First-principles data

At the r2SCAN on r2SCAN+rVV10 geometries level, an S atom (in F3S; bonded to 3 F, and to O of the surface) of reacted SF6 (split into F3S (on O) and 3 × F (on Mo)) on Mo(110)-(2×1)-O (θ = 1/2, 3-fold hollow sites) (at a coverage of 0.89/nm²) (remark: other products may be lower) shows an atoms-in-molecules (AIM) charge on S in the ground state of 2.52 e, a Q_Bader of S (final state, incl. core-hole charge) of 1.80 e and an increase in the adsorbate's Bader electron population with the core hole (an overestimate of the charge transfer) of 1.13.